Within r2SCAN+rVV10 shifted to the HSE06 gap, C24H28Ni2 (space group P-1, no. 2) is found to have a n(589 nm) at 10° from the b axis of 1.82, a refractive index at 589 nm in a direction 46° from the a axis of 1.83 and a 589 nm refractive index for polarization 41° off the c-axis of 2.68.